First-principles data

crystal & space group & case & functional & remark & result \\
\hline
Ti₁₀Ga₆N & P3̄1m & - & SG4 & - & density of states within about 0.4 eV of the Fermi energy 0.921 states/eV per atom \\
Ag₂RhI₆ & R3̄ & - & r2SCAN+SOC & - & density of states within about 0.4 eV of the Fermi energy 0.693 states/eV per atom \\
Sc₆P₂As₃Sb & P1̄ & germanium substituting for arsenic (Ge(As)) (site 1 of 2), 1 out of 9 & HSE06 & - & density of states within about 0.4 eV of the Fermi energy 0.121 states/eV per atom \\
YB₄ & P4/mbm & calcium substituting for yttrium (Ca(Y)), 1 out of 8 & HSE06 & - & density of states within about 0.4 eV of the Fermi energy 0.103 states/eV per atom \\
V₂MnPd₈ & C2/m & - & LDA & - & density of states within about 0.4 eV of the Fermi energy 0.991 states/eV per atom; spin polarization ratio near the Fermi energy 9.96 %; max. atomic spin moment ms 3.971 μB \\
Mg₃RhPt₂ & P3̄m1 & zinc substituting for magnesium (Zn(Mg)) (next to 4 Pt and 4 Rh), 1 out of 24 & TM & - & density of states within about 0.4 eV of the Fermi energy 0.244 states/eV per atom \\
AlB2-type HfB2 & P6/mmm & Li substituting for Hf, 1 in 8 & LDA & - & density of states within about 0.4 eV of the Fermi energy 0.140 states/eV per atom \\
fluorite-type AuIn₂ & - & - & r2SCAN+SOC & doubtful & density of states within about 0.4 eV of the Fermi energy 0.293 states/eV per atom \\
ZrIn₂Ga & P4/mmm & - & HSE12 & - & density of states within about 0.4 eV of the Fermi energy 0.319 states/eV per atom \\
Pd6S & P-31c & - & r2SCAN & - & density of states within about 0.4 eV of the Fermi energy 0.580 states/eV per atom \\
hexagonal NbB₂ & - & ruthenium substituting for niobium (Ru(Nb)), Ru doping level: 12.5% & vdW-DF-cx & - & density of states within about 0.4 eV of the Fermi energy 0.333 states/eV per atom \\
Zr₃Pd₄Sb₄ & P1 & neutral antimony vacancy (V(Sb)) (site 3 of 4), periodic cell with 33 atoms & r2SCAN & - & density of states within about 0.4 eV of the Fermi energy 0.381 states/eV per atom \\
Nb₂NiAl₃ & P6₃/mmc & neutral aluminum on the niobium site (Al(Nb)), periodic cell with 36 atoms & PBEsol & - & density of states within about 0.4 eV of the Fermi energy 0.522 states/eV per atom \\
YRh₂Ga₂ & Cmme & - & r2SCAN+SOC & - & density of states within about 0.4 eV of the Fermi energy 0.477 states/eV per atom \\
Ca₂PtAl₃ & R3̄m & magnesium substituting for calcium (Mg(Ca)), Mg doping level: 12.5% & PBEsol & - & density of states within about 0.4 eV of the Fermi energy 0.450 states/eV per atom \\
Ba₂CuGeSi₂ & Fmmm & neutral silicon vacancy (V(Si)), periodic cell with 24 atoms & r2SCAN & - & density of states within about 0.4 eV of the Fermi energy 0.402 states/eV per atom \\
SrCu & P6₃/mmc & palladium substituting for copper (Pd(Cu)) (site 2 of 2), 1 out of 16 & AM05 & - & density of states within about 0.4 eV of the Fermi energy 0.584 states/eV per atom \\
Y₆FeSb₂ & P6̄2m & tin substituting for antimony (Sn(Sb)), Sn doping level: 16.7% & r2SCAN & - & density of states within about 0.4 eV of the Fermi energy 0.722 states/eV per atom; spin polarization ratio near the Fermi energy -0.04 %; total spin moment ms of the cell 2.258 μB; max. atomic spin moment ms 2.497 μB \\
IrCoSi & P4/nmm & silver substituting for iridium (Ag(Ir)), 1 out of 8 & rVV10 & - & density of states within about 0.4 eV of the Fermi energy 1.023 states/eV per atom \\
CeNi₉Si₂ & I4₁/amd & platinum substituting for nickel (Pt(Ni)) (12-fold site), 1 out of 18 & r2SCAN+rVV10 & - & density of states within about 0.4 eV of the Fermi energy 1.120 states/eV per atom \\
BaAuSn3 & I4mm & - & LDA & - & density of states within about 0.4 eV of the Fermi energy 0.326 states/eV per atom \\
WMoCrC₃ & P6̄ & - & HSEsol & - & density of states within about 0.4 eV of the Fermi energy 0.172 states/eV per atom \\
D019 Ti₃In & - & bismuth substituting for titanium (Bi(Ti)), 1 out of 18 & LDA & doubtful: the average over energy may be far from the value at the Fermi level itself, and can even change the other way & density of states within about 0.4 eV of the Fermi energy 1.286 states/eV per atom \\
1T-ZrTe2 & P-3m1 & Ta substituting for Zr, 1 in 9 & OFR2 & - & density of states within about 0.4 eV of the Fermi energy 0.359 states/eV per atom \\
Sc2GeTe & R-3m & As substituting for Te, 1 in 7 & HSE06 & - & density of states within about 0.4 eV of the Fermi energy 0.182 states/eV per atom \\
Y₂CrAgC & P4/mmm & magnesium substituting for silver (Mg(Ag)), 1 out of 6 & PBEsol & - & density of states within about 0.4 eV of the Fermi energy 0.585 states/eV per atom; spin polarization ratio near the Fermi energy -18.63 %; total spin moment ms of the cell 13.64 μB; max. atomic spin moment ms 1.956 μB \\
HfMoN & P3m1 & neutral hafnium vacancy (V(Hf)), periodic cell with 27 atoms & LDA & - & density of states within about 0.4 eV of the Fermi energy 0.492 states/eV per atom \\
Ni₆InSb & P4/mmm & neutral nickel vacancy (V(Ni)) (next to 8 Ni and 4 Sb), periodic cell with 32 atoms & r2SCAN & doubtful: the average over energy may be far from the value at the Fermi level itself, and can even change the other way & density of states within about 0.4 eV of the Fermi energy 0.830 states/eV per atom \\
Y3MnAl3Si2 & P-62m & Sc substituting for Y, 1 in 9 & HISS & not the ground state & density of states within about 0.4 eV of the Fermi energy 0.319 states/eV per atom; spin polarization ratio near the Fermi energy 3.73 %; total spin moment ms of the cell 11.64 μB; max. atomic spin moment ms 4.152 μB \\
C15 ScIr₂ & Fd3̄m & neutral scandium vacancy (V(Sc)), periodic cell with 24 atoms & r2SCAN & - & density of states within about 0.4 eV of the Fermi energy 0.764 states/eV per atom \\
Nb3Ru & Pm-3n & Ta substituting for Nb, 1 in 24 & HISS & - & density of states within about 0.4 eV of the Fermi energy 0.481 states/eV per atom \\
L12 VPd₃ & - & rhodium substituting for vanadium (Rh(V)), 1 out of 8 & SOGGA & - & density of states within about 0.4 eV of the Fermi energy 1.095 states/eV per atom; spin polarization ratio near the Fermi energy 42.43 %; max. atomic spin moment ms 1.247 μB \\